Simulation summary

DFT (r2SCAN) run on amorphous 1:3:2 indium-gallium-zinc oxide, In atom (with a share of the trapped electrons; neighbours O at 2.17, 2.24, 2.31, 2.40 and 2.61 Å; nearest metal Zn at 2.62 Å; 2.95 Å from the defect) at interstitial H (charge -1; as a hydroxyl; nearest metals Zn at 2.4 Å, Ga at 2.4 Å, In at 2.7 Å, Zn at 2.8 Å and Zn at 2.8 Å) (remark: not checked against measurements; a learned potential made the glass; metals trap two of the electrons, and in HSE06 such forms are almost never as stable as charge +1; without the cell's charged background, about 0.2 eV higher per unit of positive charge; with the core hole its sign may differ) finished: initial-state indium 1s core-electron binding energy minus its mean value in the film without defects = 0.00 eV, In 1s BE shift (initial state only, same atom, defective minus pristine) = 0.36 eV
DFT (r2SCAN) run on amorphous indium-zinc oxide (1:1 In:Zn), In atom (bonded to 6 O; 3.57 Å from the defect) at an O vacancy (charge 0; the missing O was bonded to 2 In and 2 Zn; nearest metals In at 1.4 Å, Zn at 1.7 Å, In at 2.6 Å, Zn at 2.7 Å and Zn at 3.0 Å) (remark: not checked against measurements; a learned potential made the glass; it may ionize in a larger cell; with the core hole its sign may differ) finished: initial-state indium 1s core-electron binding energy minus its mean value in the film without defects = 0.04 eV, In 1s BE shift (initial state only, same atom, defective minus pristine) = 0.05 eV
DFT (r2SCAN) run on amorphous In-Ga-Zn oxide (In:Ga:Zn = 4:1:1), In atom (bonded to 6 O; 2.80 Å from the defect) at interstitial H (charge +1; as a hydroxyl; nearest metals In at 2.7 Å, Zn at 2.7 Å, Zn at 2.8 Å, In at 2.8 Å and In at 2.9 Å) (remark: not checked against measurements; a learned potential made the glass; without the cell's charged background, about 0.2 eV higher per unit of positive charge; with the core hole its sign may differ) finished: initial-state indium 1s core-electron binding energy minus its mean value in the film without defects = 0.69 eV, In 1s BE shift (initial state only, same atom, defective minus pristine) = 0.04 eV
DFT (r2SCAN) run on amorphous 2:1:3 indium-gallium-zinc oxide, In atom (bonded to 6 O; 2.72 Å from the defect) at an O vacancy (charge +2; the missing O was bonded to 2 In and 2 Zn; nearest metals Zn at 1.8 Å, In at 2.6 Å, Zn at 2.6 Å, In at 2.7 Å and In at 3.4 Å) (remark: not checked against measurements; a learned potential made the glass; includes a lasting rearrangement of the glass; without the cell's charged background, about 0.2 eV higher per unit of positive charge; with the core hole its sign may differ) finished: initial-state indium 1s core-electron binding energy minus its mean value in the film without defects = 0.06 eV, In 1s BE shift (initial state only, same atom, defective minus pristine) = 0.17 eV
DFT (r2SCAN) run on amorphous 5:1:6 indium-gallium-zinc oxide, In atom (bonded to 5 O; 3.73 Å from the defect) at an O vacancy holding one H (charge +1; as H on metal; the missing O was bonded to 2 In and 2 Zn; nearest metals Zn at 2.0 Å, In at 2.1 Å, In at 2.1 Å, Ga at 3.7 Å and Ga at 3.7 Å) (remark: not checked against measurements; a learned potential made the glass; includes a lasting rearrangement of the glass; without the cell's charged background, about 0.2 eV higher per unit of positive charge; with the core hole its sign may differ) finished: initial-state indium 1s core-electron binding energy minus its mean value in the film without defects = 0.10 eV, In 1s BE shift (initial state only, same atom, defective minus pristine) = -0.13 eV
DFT (r2SCAN) run on amorphous indium-zinc oxide (2:1 In:Zn), In atom (bonded to 6 O; 3.71 Å from the defect) at an O vacancy holding one H (charge -1; as H on metal; the missing O was bonded to 2 In and 1 Zn; nearest metals In at 1.4 Å, In at 2.0 Å, Zn at 3.1 Å, Zn at 3.2 Å and In at 3.7 Å) (remark: not checked against measurements; a learned potential made the glass; metals trap two of the electrons, and in HSE06 such forms are almost never as stable as charge +1; includes a lasting rearrangement of the glass; without the cell's charged background, about 0.2 eV higher per unit of positive charge; with the core hole its sign may differ) finished: initial-state indium 1s core-electron binding energy minus its mean value in the film without defects = 0.41 eV, In 1s BE shift (initial state only, same atom, defective minus pristine) = 0.12 eV
DFT (r2SCAN) run on amorphous indium-gallium oxide (3:1 In:Ga), In atom (bonded to 6 O; 3.10 Å from the defect) at interstitial H (charge -1; as a hydroxyl; nearest metals Ga at 2.3 Å, Ga at 2.4 Å, In at 2.8 Å, In at 3.0 Å and In at 3.1 Å) (remark: not checked against measurements; a learned potential made the glass; it may ionize in a larger cell; metals trap two of the electrons, and in HSE06 such forms are almost never as stable as charge +1; without the cell's charged background, about 0.2 eV higher per unit of positive charge; with the core hole its sign may differ) finished: initial-state indium 1s core-electron binding energy minus its mean value in the film without defects = -0.05 eV, In 1s BE shift (initial state only, same atom, defective minus pristine) = 0.18 eV
DFT (r2SCAN) run on amorphous indium-gallium oxide (2:1 In:Ga), In atom (bonded to 5 O; to 6 O without the defect; 2.33 Å from the defect) at an O vacancy (charge +2; the missing O was bonded to 1 In and 2 Ga; nearest metals Ga at 2.1 Å, Ga at 2.2 Å, In at 2.3 Å, Ga at 3.2 Å and In at 3.5 Å) (remark: not checked against measurements; a learned potential made the glass; without the cell's charged background, about 0.2 eV higher per unit of positive charge; with the core hole its sign may differ) finished: initial-state indium 1s core-electron binding energy minus its mean value in the film without defects = 0.11 eV, In 1s BE shift (initial state only, same atom, defective minus pristine) = 0.34 eV
DFT (r2SCAN) run on amorphous In-Zn oxide (In:Zn = 5:1), In atom (bonded to 5 O; 3.46 Å from the defect) at interstitial H (charge -1; as a hydroxyl; nearest metals In at 2.4 Å, In at 2.7 Å, In at 2.8 Å, In at 2.8 Å and Zn at 3.2 Å) (remark: not checked against measurements; a learned potential made the glass; it may ionize in a larger cell; metals trap two of the electrons, and in HSE06 such forms are almost never as stable as charge +1; includes a lasting rearrangement of the glass; without the cell's charged background, about 0.2 eV higher per unit of positive charge; with the core hole its sign may differ) finished: initial-state indium 1s core-electron binding energy minus its mean value in the film without defects = 0.61 eV, In 1s BE shift (initial state only, same atom, defective minus pristine) = 0.47 eV
DFT (r2SCAN) run on amorphous 2:1:2 indium-gallium-zinc oxide, In atom (bonded to 5 O; 3.04 Å from the defect) at interstitial H (charge -1; as a hydroxyl; nearest metals Zn at 2.4 Å, In at 2.5 Å, Zn at 2.6 Å, Zn at 3.0 Å and In at 3.0 Å) (remark: not checked against measurements; a learned potential made the glass; it may ionize in a larger cell; metals trap two of the electrons, and in HSE06 such forms are almost never as stable as charge +1; includes a lasting rearrangement of the glass; without the cell's charged background, about 0.2 eV higher per unit of positive charge; with the core hole its sign may differ) finished: initial-state indium 1s core-electron binding energy minus its mean value in the film without defects = -0.17 eV, In 1s BE shift (initial state only, same atom, defective minus pristine) = 0.05 eV
DFT (r2SCAN) run on amorphous 3:2:1 indium-gallium-zinc oxide, In atom (bonded to 6 O; 2.87 Å from the defect) at interstitial H (charge -1; as a hydroxyl; nearest metals Ga at 2.3 Å, Ga at 2.6 Å, Zn at 2.6 Å, Ga at 2.7 Å and In at 2.9 Å) (remark: not checked against measurements; a learned potential made the glass; it may ionize in a larger cell; metals trap two of the electrons, and in HSE06 such forms are almost never as stable as charge +1; without the cell's charged background, about 0.2 eV higher per unit of positive charge; with the core hole its sign may differ) finished: initial-state indium 1s core-electron binding energy minus its mean value in the film without defects = -0.30 eV, In 1s BE shift (initial state only, same atom, defective minus pristine) = 0.07 eV
DFT (r2SCAN) run on low-density amorphous InGaZnO4 (4.75 g/cm³), In atom (bonded to 5 O; 3.46 Å from the defect) at an O vacancy holding two H (charge 0; as two H on metals; the missing O was bonded to 1 In and 3 Zn; nearest metals Zn at 1.8 Å, In at 1.9 Å, Zn at 2.0 Å, Zn at 3.2 Å and Zn at 3.2 Å) (remark: not checked against measurements; a learned potential made the glass; includes a lasting rearrangement of the glass; with the core hole its sign may differ) finished: initial-state indium 1s core-electron binding energy minus its mean value in the film without defects = 0.26 eV, In 1s BE shift (initial state only, same atom, defective minus pristine) = 0.09 eV
DFT (r2SCAN) run on amorphous indium-zinc oxide (1:2 In:Zn), In atom (bonded to 4 O and 1 H; to 5 O without the defect; 1.84 Å from the defect) at an O vacancy holding two H (charge 0; as two H on metals; the missing O was bonded to 2 In and 1 Zn; nearest metals Zn at 1.8 Å, In at 1.9 Å, In at 2.4 Å, In at 3.1 Å and Zn at 3.6 Å) (remark: not checked against measurements; a learned potential made the glass; with the core hole its sign may differ) finished: initial-state indium 1s core-electron binding energy minus its mean value in the film without defects = 0.13 eV, In 1s BE shift (initial state only, same atom, defective minus pristine) = 0.12 eV
DFT (r2SCAN) run on amorphous In2O3, In atom (bonded to 5 O; 3.44 Å from the defect) at interstitial H (charge +1; as a hydroxyl; nearest metals In at 2.4 Å, In at 2.6 Å, In at 2.7 Å, In at 2.9 Å and In at 3.0 Å) (remark: not checked against measurements; a learned potential made the glass; without the cell's charged background, about 0.2 eV higher per unit of positive charge; with the core hole its sign may differ) finished: initial-state indium 1s core-electron binding energy minus its mean value in the film without defects = 0.18 eV, In 1s BE shift (initial state only, same atom, defective minus pristine) = 0.08 eV
DFT (r2SCAN) run on amorphous In-Zn oxide (In:Zn = 1:5), In atom (bonded to 5 O; 3.65 Å from the defect) at an O vacancy holding one H (charge +1; as H on metal; the missing O was bonded to 2 In and 2 Zn; nearest metals Zn at 1.9 Å, In at 2.2 Å, In at 2.4 Å, Zn at 2.7 Å and Zn at 3.6 Å) (remark: not checked against measurements; a learned potential made the glass; without the cell's charged background, about 0.2 eV higher per unit of positive charge; with the core hole its sign may differ) finished: initial-state indium 1s core-electron binding energy minus its mean value in the film without defects = 0.28 eV, In 1s BE shift (initial state only, same atom, defective minus pristine) = 0.01 eV
DFT (r2SCAN) run on amorphous 2:3:1 indium-gallium-zinc oxide, In atom (bonded to 5 O; 2.99 Å from the defect) at an O vacancy (charge +2; the missing O was bonded to 2 In and 2 Zn; nearest metals In at 1.8 Å, Zn at 2.0 Å, Zn at 2.3 Å, In at 3.0 Å and Ga at 3.3 Å) (remark: not checked against measurements; a learned potential made the glass; without the cell's charged background, about 0.2 eV higher per unit of positive charge; with the core hole its sign may differ) finished: initial-state indium 1s core-electron binding energy minus its mean value in the film without defects = 0.26 eV, In 1s BE shift (initial state only, same atom, defective minus pristine) = 0.16 eV
DFT (r2SCAN) run on amorphous In-Ga-Zn oxide (In:Ga:Zn = 3:1:1), In atom (bonded to 6 O; 3.58 Å from the defect) at interstitial H (charge +1; as a hydroxyl; nearest metals Zn at 2.3 Å, Zn at 2.5 Å, In at 2.6 Å, In at 2.8 Å and In at 2.8 Å) (remark: not checked against measurements; a learned potential made the glass; includes a lasting rearrangement of the glass; without the cell's charged background, about 0.2 eV higher per unit of positive charge; with the core hole its sign may differ) finished: initial-state indium 1s core-electron binding energy minus its mean value in the film without defects = -0.12 eV, In 1s BE shift (initial state only, same atom, defective minus pristine) = -0.02 eV
DFT (r2SCAN) run on amorphous In-Ga oxide (In:Ga = 1:1), In atom (bonded to 6 O; 3.73 Å from the defect) at an O vacancy holding one H (charge -1; as H on metal; the missing O was bonded to 3 In and 1 Ga; nearest metals Ga at 1.9 Å, In at 2.4 Å, In at 2.6 Å, In at 2.7 Å and In at 3.1 Å) (remark: not checked against measurements; a learned potential made the glass; it may ionize in a larger cell; metals trap two of the electrons, and in HSE06 such forms are almost never as stable as charge +1; includes a lasting rearrangement of the glass; without the cell's charged background, about 0.2 eV higher per unit of positive charge; with the core hole its sign may differ) finished: initial-state indium 1s core-electron binding energy minus its mean value in the film without defects = 0.11 eV, In 1s BE shift (initial state only, same atom, defective minus pristine) = -0.11 eV
DFT (r2SCAN) run on amorphous indium-gallium oxide (1:2 In:Ga), In atom (with a share of the trapped electrons; neighbours O at 2.09, 2.12, 2.14 and 2.60 Å; nearest metal Ga at 2.54 Å; 3.17 Å from the defect) at interstitial H (charge -1; as a hydroxyl; nearest metals Ga at 2.5 Å, In at 2.7 Å, Ga at 3.1 Å, In at 3.2 Å and Ga at 3.2 Å) (remark: not checked against measurements; a learned potential made the glass; the structure isn't a minimum in HSE06; metals trap two of the electrons, and in HSE06 such forms are almost never as stable as charge +1; includes a lasting rearrangement of the glass; without the cell's charged background, about 0.2 eV higher per unit of positive charge; with the core hole its sign may differ) finished: initial-state indium 1s core-electron binding energy minus its mean value in the film without defects = 0.02 eV, In 1s BE shift (initial state only, same atom, defective minus pristine) = 0.16 eV
DFT (r2SCAN) run on amorphous 4:2:3 indium-gallium-zinc oxide, In atom (bonded to 5 O; to 6 O without the defect; 3.54 Å from the defect) at an O vacancy with one H 2.8 Å away (charge -1; as H on metal; the missing O was bonded to 3 In; the metals nearest to the vacant site are In at 1.9 Å, In at 2.0 Å, In at 2.5 Å, In at 3.1 Å and In at 3.2 Å) (remark: not checked against measurements; a learned potential made the glass; metals trap two of the electrons, and in HSE06 such forms are almost never as stable as charge +1; without the cell's charged background, about 0.2 eV higher per unit of positive charge; with the core hole its sign may differ) finished: initial-state indium 1s core-electron binding energy minus its mean value in the film without defects = -0.11 eV, In 1s BE shift (initial state only, same atom, defective minus pristine) = -0.09 eV
DFT (r2SCAN) run on amorphous In-Ga-Zn oxide (In:Ga:Zn = 10:1:1), In atom (neighbours O at 2.11, 2.17, 2.20 and 2.26 Å; H at 1.92 Å; nearest metal In at 3.16 Å; 1.92 Å from the defect) at interstitial H (charge -1; as H on metal; nearest metals In at 1.9 Å, In at 2.0 Å, Zn at 2.5 Å, In at 3.0 Å and In at 3.6 Å) (remark: not checked against measurements; a learned potential made the glass; usually not the lowest form at this charge; without the cell's charged background, about 0.2 eV higher per unit of positive charge; with the core hole its sign may differ) finished: initial-state indium 1s core-electron binding energy minus its mean value in the film without defects = 0.54 eV, In 1s BE shift (initial state only, same atom, defective minus pristine) = -0.12 eV
DFT (r2SCAN) run on amorphous indium-zinc oxide (1:3 In:Zn), In atom (bonded to 6 O; 3.77 Å from the defect) at an O vacancy with one H 3.7 Å away (charge -1; as H on metal; the missing O was bonded to 4 Zn; the metals nearest to the vacant site are Zn at 1.3 Å, Zn at 1.7 Å, Zn at 1.7 Å, Zn at 2.8 Å and In at 3.3 Å) (remark: not checked against measurements; a learned potential made the glass; it may ionize in a larger cell; metals trap two of the electrons, and in HSE06 such forms are almost never as stable as charge +1; includes a lasting rearrangement of the glass; without the cell's charged background, about 0.2 eV higher per unit of positive charge; with the core hole its sign may differ) finished: initial-state indium 1s core-electron binding energy minus its mean value in the film without defects = -0.12 eV, In 1s BE shift (initial state only, same atom, defective minus pristine) = 0.08 eV
DFT (r2SCAN) run on amorphous 1:1:4 indium-gallium-zinc oxide, In atom (bonded to 6 O; 3.56 Å from the defect) at an O vacancy holding one H (charge -1; as H on metal; the missing O was bonded to 1 Ga and 2 Zn; nearest metals Zn at 1.4 Å, Ga at 1.8 Å, Zn at 2.0 Å, Zn at 3.4 Å and In at 3.6 Å) (remark: not checked against measurements; a learned potential made the glass; it may ionize in a larger cell; metals trap two of the electrons, and in HSE06 such forms are almost never as stable as charge +1; without the cell's charged background, about 0.2 eV higher per unit of positive charge; with the core hole its sign may differ) finished: initial-state indium 1s core-electron binding energy minus its mean value in the film without defects = -0.17 eV, In 1s BE shift (initial state only, same atom, defective minus pristine) = -0.19 eV
DFT (r2SCAN) run on amorphous In-Ga-Zn oxide (In:Ga:Zn = 1:4:1), In atom (bonded to 5 O; 3.87 Å from the defect) at interstitial H (charge +1; as a hydroxyl; nearest metals Ga at 2.4 Å, Zn at 2.5 Å, Ga at 3.1 Å, Ga at 3.2 Å and Ga at 3.3 Å) (remark: not checked against measurements; a learned potential made the glass; includes a lasting rearrangement of the glass; without the cell's charged background, about 0.2 eV higher per unit of positive charge; with the core hole its sign may differ) finished: initial-state indium 1s core-electron binding energy minus its mean value in the film without defects = -0.24 eV, In 1s BE shift (initial state only, same atom, defective minus pristine) = -0.37 eV